{"compound": "interstitial H in amorphous InGaZnO4", "system": "charge -1, as a hydroxyl whose O is bonded to Ga at 1.89 Å, In at 2.25 Å, with the next O 1.83 Å from H", "method": "r2SCAN", "remark": "a learned potential made the glass; this method's wavenumbers just missed their lab check", "harmonic wavenumber of the O–H stretching mode [1/cm]": 3326, "O–H distance [Å]": 0.984, "Bader atomic charge of H [e]": 0.61}
{"compound": "EtCpH* → EtCp* + H* on the Ni(111) surface", "system": "EtCpH: 1-ethylcyclopentadiene", "method": "harmonic transition-state theory on rev-vdW-DF2", "remark": "this method missed its lab check on barriers", "log10 of the forward rate coefficient in s⁻¹ at 200 °C": 11.4, "log10 of the forward rate coefficient in s⁻¹ at 300 °C": 11.8, "log10 of the forward rate coefficient in s⁻¹ at 400 °C": 12.0, "log10(k_rev/s⁻¹) at 300 °C, per site at unit coverages": 5.2, "log10 of the reactive sticking coefficient at 300 °C": 0.0}
{"compound": "amorphous InZnO_x (In/Zn = 1/2)", "system": "In atom (bonded to 5 O; to 6 O without the defect; 2.65 Å from the defect) at an O vacancy holding two H (charge +2; as one H on metal and a hydroxyl; the missing O was bonded to 2 In and 2 Zn; nearest metals Zn at 2.0 Å, In at 2.1 Å, In at 2.6 Å, Zn at 3.0 Å and Zn at 3.0 Å)", "method": "LAK on r²SCAN geometries", "remark": "such values missed their lab check, which had only other elements; a learned potential made the glass", "C_Q (e²qQ/h) of ¹¹⁵In [MHz]": -248}
{"compound": "Ir(111) at a terrace loading of 1.0 F/nm²", "system": "etch step *IrF3 + *F → IrF4(g) (the Ir is an adatom, and takes F from the terrace), simulation cell with a 1.02 nm² cross-section parallel to the surface", "method": "rev-vdW-DF2//r²SCAN+rVV10", "remark": "not checked against measurements", "ΔE_rxn (to adsorbed products) [eV]": 0.55, "reaction energy to the adsorbed product in its lowest form found [eV]": 0.52}
{"compound": "CF3COOH on bare θ-phase TaN(0001) terminating in Ta", "system": "coverage 1.12 per nm², reacted: split into C2HOF3 (on Ta) and O (on Ta), 1 C-O bond opened", "method": "r²SCAN+rVV10", "remark": "this method missed its lab check; the surface is metastable, as it has a lower form; other products may be lower", "reactive chemisorption energy, gas-phase reference (negative = exothermic) [eV]": -5.50}
{"compound": "an extra Na atom in densified amorphous SiO2", "system": "charge +1, Fermi level at mid-gap, mean over cells' lowest sites", "method": "HSE06 on r²SCAN geometries", "remark": "not checked against measurements; the glass is a bond-switching model", "solution energy (atomic Na reference) [eV]": -3.05}
{"compound": "gas-phase reaction Mo(CO)5 + SiH3OH → MoH(OSiH3)(CO)5", "system": "second reactant: a molecular model of a lone silanol, in its smallest model; surface modeled: silica", "method": "ωB97M-V//ωB97X-D3(BJ)", "remark": "not checked against measurements", "enthalpic barrier at 298 K from infinitely separated reactants along the singlet reaction path [kJ/mol]": 79.0}
{"compound": "the aqueous equilibrium [CeF(H2O)7]²⁺ ⇌ [CeF(OH)(H2O)6]⁺ + H⁺", "method": "ωB97M-V/SMD//B3LYP-D4 with 12 explicit outer waters", "remark": "this method missed its lab check; the method's mean absolute error on like measurements is 1.6 log units; a structure keeps a stray imaginary mode", "acidity constant pK_a at 25 °C": 8.3, "standard Gibbs free energy of reaction at 25 °C [kJ/mol]": 47.3}
{"compound": "the gas-phase reaction SiF3(NiPr2) → SiF3(NHiPr) + propene", "method": "CCSD(T)//PBE0-D3(BJ)", "remark": "not checked against measurements", "reaction enthalpy at 298 K [kJ/mol]": 62.1}
{"compound": "clean Mo(110)", "system": "methoxo(methyl)bis(methylcyclopentadienyl)hafnium adsorbed, cell footprint 1.12 nm²", "method": "optB88-vdW//r²SCAN+rVV10", "remark": "not checked against measurements; crowded by its periodic images; the adsorbed molecule has a nearly broken bond", "adsorption energy for molecular (undissociated) adsorption, negative if favorable [eV]": -2.35}
{"compound": "atomic N adsorbed on chlorinated rutile TiO2(110), with 2.6 terminal Cl and 2.6 bridging Cl per nm²", "system": "coverage 0.87 per nm², reacted: NCl (with Cl from the surface, on Ti)", "method": "rev-vdW-DF2//r²SCAN+rVV10", "remark": "not checked against measurements; depends on the slab's thickness; other products may be lower", "reactive chemisorption energy, gas-phase reference (negative = exothermic) [eV]": -2.23}
{"compound": "Ru4/Pt(111)", "system": "lowest-energy isomer identified, without surface reaction", "method": "PBEsol", "remark": "the same calculation in r2SCAN+rVV10 missed its lab check", "energy gain per atom on clustering of isolated adatoms (positive if clustering is favorable) [eV]": 0.90, "binding energy of one atom to the rest of the adsorbed cluster, relative to an isolated adatom (positive if bound) [eV]": 1.55, "ΔE per atom relative to bulk metal [eV]": 1.60, "per-atom atomization energy of the supported cluster, to free atoms and the bare surface [eV]": 6.17, "energy required to break up into separate 2- and 2-atom clusters on the surface [eV]": 1.73}
{"compound": "elementary step Rh(PF3)2* + * → Rh(PF3)* + PF3* on Rh(111)", "method": "harmonic transition-state theory on RPBE//rev-vdW-DF2", "remark": "an earlier saddle may be higher", "log10 of the forward rate coefficient in s⁻¹ at 200 °C": 11.1, "log10 of the forward rate coefficient in s⁻¹ at 300 °C": 11.3, "log10 of the forward rate coefficient in s⁻¹ at 400 °C": 11.5, "log10(k_rev/s⁻¹) at 300 °C, per site at unit coverages": 11.0}
{"compound": "BaIr2B2", "space_group": "I4/mmm", "system": "r2SCAN structure", "method": "r2SCAN", "a-axis ρ₀λ figure of merit in the constant-mean-free-path approximation [×10⁻¹⁶ Ω m²]": 23.1, "ρ₀λ product along c (constant mean free path approximation) [×10⁻¹⁶ Ω m²]": 42.5, "ratio λ/⟨σ⟩ of mean free path to direction-averaged conductivity (constant λ) [×10⁻¹⁶ Ω m²]": 27.3}
{"compound": "gas-phase ion-pair formation e⁻ + SiH3(NEtMe) → SiH2(NEtMe)⁺ + H⁻ + e⁻", "method": "ωB97M-V//ωB97X-D3(BJ)", "remark": "not checked against measurements", "thermochemical threshold at 0 K [eV]": 9.15}
{"compound": "adsorbed CH2 on amorphous SiO2 at an OH coverage of 4.1 groups per nm²", "system": "coverage 0.69 per nm², reacted: CH3 (with H from the surface, on O)", "method": "HSE06-D3//r²SCAN+rVV10", "remark": "the same calculation in r2SCAN+rVV10 missed its lab check; one small patch, and a learned potential made the glass; the surface is metastable, as it has a lower form; other products may be lower", "reactive chemisorption energy, gas-phase reference (negative = exothermic) [eV]": -4.04}
{"compound": "hydrogen interstitial (H_i) in a-In-Ga-Zn-O with In:Ga:Zn = 2:1:2", "system": "avg. over sites", "method": "HSE06", "remark": "a learned potential made the glass; not checked against measurements; the RPA puts such levels lower in energy", "(+1/-1) transition level below the conduction band minimum (only hydride configurations counted for charge -1) [eV]": -1.06}
{"compound": "B3-type AlN with cation-site occupancies of 25% Mg and 25% Hf", "system": "0 GPa, Al24Mg12Hf12N48 quasirandom supercell, single configuration", "method": "r²SCAN+rVV10", "average AIM (Bader) charge of Al [e]": 2.48, "average AIM (Bader) charge of Hf [e]": 2.28, "average AIM (Bader) charge of Mg [e]": 1.69, "average AIM (Bader) charge of N [e]": -2.23}
{"compound": "isolated Co adatom on a pseudomorphic Ni monolayer on Cu(100)", "method": "r²SCAN+rVV10", "remark": "this method missed its lab check on metal adatoms; the added element's arrangement is assumed", "adatom adsorption energy, E_ads = E(slab+atom) − E(slab) − E(atom) [eV]": -4.212}
{"compound": "β-Si3N4", "space_group": "P63/m", "system": "Mn on Si's site, charge -2, 5 unpaired electrons", "method": "HSE06", "remark": "its small supercell probably lowers the symmetry", "smallest eigenvalue of the on-site force-constant matrix of Mn [eV/Å²]": 14.6, "on-site IFC of Mn (intermediate axis) [eV/Å²]": 16.6, "largest eigenvalue of the on-site force-constant matrix of Mn [eV/Å²]": 20.2}
{"compound": "HfZrO4 (HZO)", "space_group": "Pc", "system": "complex of a F dopant on an O site and a N dopant on an O site, polar orthorhombic phase, Hf and Zr in alternate (001) planes, charge -2, on the O site with 2 Zr at 2.04 to 2.16 Å and 1 Hf at 2.13 Å and the O site with 2 Hf at 2.12 to 2.24 Å and 2 Zr at 2.15 to 2.26 Å, atom: Zr with 5 O at 2.11 to 2.29 Å, 1 N at 2.13 Å and 1 F at 2.23 Å, 2.1 Å from the defect", "method": "PBEsol ΔSCF on r²SCAN geometries", "remark": "such values missed their lab check, which had only other elements", "Zr 3d core-level shift relative to the perfect crystal [eV]": -1.51}
{"compound": "the aqueous cleavage of the Si-C bond of SiF3-CH3 (a cluster model of a low-k organosilicate) by HF2⁻", "system": "no further explicit waters, etchant at 1 mol/L, associative path", "method": "PBE0-D3(BJ)/SMD//B3LYP-D4", "remark": "this method missed its lab check; the change with temperature is unreliable; with so few waters the separated reactants lie too high, so the etchant seems too reactive", "log₁₀(k_TST/s⁻¹) per bond (80 °C, [etchant] = 1 M)": -4.5}
{"compound": "a-InGaZnO (In:Ga:Zn = 4:2:3)", "system": "O atom (bonded to 1 In, 1 Ga and 2 Zn; 3.86 Å from the defect) at interstitial H (charge -1; as a hydroxyl; nearest metals Zn at 2.3 Å, Ga at 2.3 Å, Zn at 2.6 Å, Zn at 2.7 Å and In at 2.7 Å)", "method": "HSE06 on r²SCAN geometries", "remark": "such values missed their lab check; a learned potential made the glass; metals trap two of the electrons, and in HSE06 such forms are almost never as stable as charge +1", "¹⁷O quadrupole coupling constant (C_Q) [MHz]": 1.99}
{"compound": "wurtzite-type Zn0.67Mg0.33O containing 2.08 at.% substitutional sulfur on an anion basis", "system": "0 GPa, Zn32Mg16O47S quasirandom supercell, single configuration", "method": "LDA", "remark": "the same calculation in r2SCAN+rVV10 missed its lab check", "ε∞ (E ⊥ c)": 4.06, "extraordinary component of the high-frequency dielectric tensor, E ∥ c": 4.15}